Computed values

With DFT-HSE06, we obtain for the F_O-F_O complex in alpha-aluminum oxide (charge +1, spin 1/2, about C2 symmetry, nucleus: O with 4 Al at 1.86 to 2.03 Å, 1.86 Å from the atom with the most spin, mean of 2 alike) (remark: this charge is never the stable one) an isotropic ¹⁷O hyperfine coupling a of -64.2 MHz, an axial ¹⁷O hyperfine coupling b (A∥ = a + 2b) of -4.20 MHz, a quadrupole coupling eQVzz/h of ¹⁷O of 2.72 MHz, a field-gradient asymmetry η of 0.46, a net spin on the atom (in its Voronoi cell) of 0.036 electrons and a net s spin on the atom (in its PAW sphere) of 0.007 electrons.
With DFT-HSE06, we obtain for the B_Si-B_Si complex in zircon-type hafnium orthosilicate (charge -1, spin 1/2, about C1 symmetry, nucleus: O with 1 B at 1.45 Å and 2 Hf at 2.13 to 2.23 Å, 2.51 Å from the atom with the most spin) (remark: this charge is never the stable one) an isotropic ¹⁷O hyperfine coupling a of -2.94 MHz, an axial ¹⁷O hyperfine coupling b (A∥ = a + 2b) of -6.50 MHz, a quadrupole coupling eQVzz/h of ¹⁷O of -4.03 MHz, a field-gradient asymmetry η of 0.51, a net spin on the atom (in its Voronoi cell) of 0.035 electrons and a net s spin on the atom (in its PAW sphere) of 0.001 electrons.
With PBEsol on HSE06 geometries, we obtain for the point defect W_Hf in hafnia (HfO2) (Pca21) (charge -1, spin 3/2, about C1 symmetry, nucleus: O with 2 Hf at 2.01 to 2.11 Å and 1 W at 2.07 Å, 2.07 Å from the atom with the most spin) (remark: the electron may be partly the host's own) an isotropic ¹⁷O hyperfine coupling a of -1.46 MHz, an axial ¹⁷O hyperfine coupling b (A∥ = a + 2b) of 2.12 MHz and a net spin on the atom (in its Voronoi cell) of 0.121 electrons.
With PBEsol on HSE06 geometries, we obtain for the point defect Ca_Ga in monoclinic gallium(III) oxide (charge +1, spin 1, on the Ga site with 6 O at a mean 2.00 Å, about C1 symmetry, nucleus: O with 2 Ga at 1.88 Å and 1 Ca at 2.24 Å, 3.45 Å from the atom with the most spin) an isotropic ¹⁷O hyperfine coupling a of -23.2 MHz, an axial ¹⁷O hyperfine coupling b (A∥ = a + 2b) of -34.7 MHz, a quadrupole coupling eQVzz/h of ¹⁷O of -4.62 MHz and a net spin on the atom (in its Voronoi cell) of 0.449 electrons.
With r2SCAN on HSE06 geometries, we obtain for the Ti_Zr-Si_Zr complex in m-zirconium dioxide (charge +1, spin 1/2, about C1 symmetry, nucleus: O with 1 Si at 1.67 Å and 2 Zr at 2.46 to 2.64 Å, 2.14 Å from the atom with the most spin) (remark: a lower, rearranged state exists; in a test radical the isotropic part was over 25% off the all-electron value) an isotropic ¹⁷O hyperfine coupling a of -89.7 MHz and an axial ¹⁷O hyperfine coupling b (A∥ = a + 2b) of -65.7 MHz.
With DD-PBE0 on HSE06 geometries, we obtain for Si on Hf's site next to Si on Hf's site in HfZrO4 (Pc) (polar orthorhombic phase, Hf and Zr in alternate (001) planes, charge -1, spin 1/2, about C1 symmetry, nucleus: O with 1 Si at 1.67 Å and 2 Zr at 2.19 to 2.38 Å, 2.38 Å from the atom with the most spin) (remark: this charge is never the stable one) an isotropic ¹⁷O hyperfine coupling a of -1.33 MHz, an axial ¹⁷O hyperfine coupling b (A∥ = a + 2b) of -3.24 MHz, a quadrupole coupling eQVzz/h of ¹⁷O of -3.62 MHz and a net spin on the atom (in its Voronoi cell) of 0.044 electrons.
Calculations on the point defect In_Sn in cassiterite (stannic oxide) (charge +1, spin 1, about C2v symmetry, nucleus: O with 2 Sn at 2.17 to 2.18 Å and 1 In at 2.31 Å, with the most spin, mean of 2 alike) with DFT-HSE06 yield an isotropic ¹⁷O hyperfine coupling a of -25.8 MHz, an axial ¹⁷O hyperfine coupling b (A∥ = a + 2b) of -65.9 MHz, a quadrupole coupling eQVzz/h of ¹⁷O of -13.6 MHz, a field-gradient asymmetry η of 0.29, a net spin on the atom (in its Voronoi cell) of 0.904 electrons and a net s spin on the atom (in its PAW sphere) of 0.013 electrons.